DFT results

At the r²SCAN+rVV10 level, BiScS3 (space group Pnma) (remark: no self-trapped carrier was found) shows a hole self-trapping energy of 0.00 eV.
According to r²SCAN+rVV10, thiourea (CH4N2S) (space group Pnma) (remark: no self-trapped carrier was found) has a hole self-trapping energy of 0.00 eV.
According to r²SCAN+rVV10, ordered Mg0.5Hg0.5Te (space group I-42d) (remark: no self-trapped carrier was found) has a hole self-trapping energy of 0.00 eV.
At the r²SCAN level, Cu2CdSiSe3S (space group Pmn21) (remark: no self-trapped carrier was found) shows a hole self-trapping energy of 0.00 eV.
According to r²SCAN, Ruddlesden–Popper Sr3Ti2O7 has a hole self-trapping energy of 0.46 eV, a hole polaron level depth (ε_pol − E_VBM) of 1.44 eV and an O-site self-trapped hole (STH) level above the valence band edge of 1.44 eV.
At the r²SCAN+rVV10 level, SrLaAuS3 (space group Cmcm) (remark: no self-trapped carrier was found) shows a hole self-trapping energy of 0.00 eV.
At the r²SCAN level, CaMg2Bi2 (space group P-3m1) (remark: no self-trapped carrier was found) shows a hole self-trapping energy of 0.00 eV.
At the r²SCAN+rVV10 level, SbSe2 (space group C2/m) (remark: no self-trapped carrier was found) shows a hole self-trapping energy of 0.00 eV.
At the r²SCAN level, AlTaO4 (space group C2/m) shows a hole self-trapping energy of 0.717 eV and a hole polaron level depth (ε_pol − E_VBM) of 2.12 eV.
At the r²SCAN+rVV10 level, BN (space group P63/mmc) (remark: no self-trapped carrier was found) shows a hole self-trapping energy of 0.00 eV.
According to r²SCAN, LiCuO (space group I4/mmm) (remark: no self-trapped carrier was found) has a hole self-trapping energy of 0.00 eV.
At the r²SCAN level, Mg2NbN3 (space group C2/c) (remark: no self-trapped carrier was found) shows a hole self-trapping energy of 0.00 eV.
At the r²SCAN level, TiGeO4 (space group Cmmm) shows a hole self-trapping energy of 0.057 eV and a hole polaron level depth (ε_pol − E_VBM) of 0.73 eV.
At the r²SCAN+rVV10 level, CuC2N3 (space group Cmcm) (remark: no self-trapped carrier was found) shows a hole self-trapping energy of 0.00 eV.
According to r²SCAN, Zn3Te2Se (space group Imm2) (remark: no self-trapped carrier was found) has a hole self-trapping energy of 0.00 eV.
At the r²SCAN level, NaNd3GeS7 (space group P63) (remark: no self-trapped carrier was found) shows a hole self-trapping energy of 0.00 eV.
At the r²SCAN level, Sr2SiO4 (space group Pnma) shows a hole self-trapping energy of 0.83 eV, a hole polaron level depth (ε_pol − E_VBM) of 2.16 eV and an O-site self-trapped hole (STH) level above the valence band edge of 2.16 eV.
At the r²SCAN level, BaSiN2 (space group Cmce) (remark: no self-trapped carrier was found) shows a hole self-trapping energy of 0.00 eV.
According to r²SCAN, Zn2InPN4 (space group Pc) (remark: no self-trapped carrier was found) has a hole self-trapping energy of 0.00 eV.
At the r²SCAN level, Ba2Sc2O5 (space group Ima2) shows a hole self-trapping energy of 0.401 eV and a hole polaron level depth (ε_pol − E_VBM) of 1.27 eV.
At the r²SCAN+rVV10 level, BiInS3 (space group P21/m) (remark: no self-trapped carrier was found) shows a hole self-trapping energy of 0.00 eV.
At the r²SCAN level, LiBaN (space group Pnma) (remark: no self-trapped carrier was found) shows a hole self-trapping energy of 0.00 eV.
At the r²SCAN+rVV10 level, (NH3OH)2C4O4N10·H2O (space group P-1) shows a hole self-trapping energy of 0.59 eV and a hole polaron level depth (ε_pol − E_VBM) of 1.59 eV.
At the r²SCAN+rVV10 level, Zn2TaN3 (space group Cmc21) (remark: no self-trapped carrier was found) shows a hole self-trapping energy of 0.00 eV.
At the r²SCAN+rVV10 level, AlSiCN (space group P3m1) (remark: no self-trapped carrier was found) shows a hole self-trapping energy of 0.00 eV.
According to r²SCAN+rVV10, stannite Cu2ZnSiTe4 (remark: no self-trapped carrier was found) has a hole self-trapping energy of 0.00 eV.
According to r²SCAN, X2 phase Y2SiO5 has a hole self-trapping energy of 0.977 eV and a hole polaron level depth (ε_pol − E_VBM) of 2.51 eV.
At the r²SCAN level, CaPb3Se4 (space group Cmmm) (remark: no self-trapped carrier was found) shows a hole self-trapping energy of 0.00 eV.
According to r²SCAN+rVV10, 3C-AlN (remark: no self-trapped carrier was found) has a hole self-trapping energy of 0.00 eV.
According to r²SCAN, MgTeO4 (space group P21/c) has a hole self-trapping energy of 0.52 eV and a hole polaron level depth (ε_pol − E_VBM) of 1.65 eV.
At the r²SCAN+rVV10 level, ordered Mg0.75Zn0.25Se (space group P-43m) (remark: no self-trapped carrier was found) shows a hole self-trapping energy of 0.00 eV.
At the r²SCAN+rVV10 level, AgZnGaTe3 (space group P-4) (remark: no self-trapped carrier was found) shows a hole self-trapping energy of 0.00 eV.